Calculated properties

According to PBEsol+DMFT, MgPtPd2 (space group P4/mmm) (-2% biaxial strain in the (001) plane) has a largest lasting moment of a d shell in the paramagnet of 0.053 μB, a largest instantaneous moment of a d shell of 0.624 μB and a mass enhancement of the quasiparticles of 1.046. According to Stillinger-Weber (force field), ZnCd$_{2}$SeTe$_{2}$ (space group C222) (remark: doubtful: it relaxed to a cell whose proportions differ from the given one's by over 8%) has a volume of 27.9 Å³/atom. According to DFT-r2SCAN, InAl4Sb5 (space group Cm) has a mean electronic relative permittivity of 10.93 and a long-wavelength refractive index (mean over directions) of 3.305. According to PET-OMat-S (machine-learned potential), InZr$_{4}$SiN$_{2}$ (space group P-6m2) (remark: without LO-TO splitting) has a highest zone-center phonon frequency of 499 cm-1. At the SevenNet-l3i5 (machine-learned potential) level, AuSrP (space group P-6m2) shows a bulk modulus of 59 GPa. At the DFT (LDA) level, SnMgPb$_{2}$Se$_{4}$ (space group P2/m) (+2.25% strain applied along the [010] axis) shows a theoretical band gap of 0.00 eV. At the DFT-PBEsol level, BSi2As (space group I-42d) (-1.5% biaxial strain in the (001) plane) shows an energy relative to the unstrained cell of 5.058 meV/atom and a mean in-plane stress, positive in tension of -3.393 GPa. According to DFT-r2SCAN, PbMgCa (space group P4/nmm) (2 GPa) has a lattice constant a of 4.594 Å, a lattice constant c of 7.663 Å, a density of 5.578 g/cm³, a mean distance to the nearest neighbour of 3.042 Å and a mean distance from the Pb site to its 9 nearest neighbours of 3.151 Å. At the HSEsol level, AuNiCa (space group Imma) shows a density of states within about 0.2 eV of the Fermi level of 0.281 states/eV per atom. At the evGW@r2SCAN level, GaAl$_{3}$O$_{4}$ (space group P1) (-1.2% strain applied along the [001] axis) shows a theoretical smallest direct gap of 5.217 eV. At the r2SCAN+rVV10 level, Pt$_{6}$VTiSc$_{4}$ (space group C2/m) shows a volume of 16.7 Å³/atom. According to DFT-HSE06, Ag$_{2}$AuMg$_{3}$ (space group P4/mmm) has a density of states within about 0.2 eV of the Fermi level of 0.267 states/eV per atom. According to DFT-PBEsol, WZr$_{2}$Si$_{6}$ (space group C222) has a lowest optical phonon at the zone centre (negative if imaginary) of 107.3 cm⁻¹. According to HISS, AlGa$_{2}$Ba$_{2}$Si (space group P-4m2) has a volume of 27.8 Å³/atom. According to DFT (LDA), Sc$_{2}$O$_{2}$ClBr (space group P4mm) (remark: doubtful: it includes the strain energy of another functional's geometry) has a formation energy of -3.17 eV/atom. At the DFT-PBEsol level, MgAlGaO4 (space group Cmc21) shows a volume of 9.0 Å³/atom.